Computed values

Bi incorporated on the Ge sublattice in GeSiO₄ (Cmmm) (1 out of 4) was studied in PBE (remark: doubtful), where its total magnetic moment per cell equals 0.376 μ_B and its maximum atom-resolved spin moment equals 0.055 μ_B.

Within PBEsol, the PdPtGeSi (010) surface (Pmc2₁) (film thickness 18.3 Å) is found to have a vacuum work function of 4.30 eV.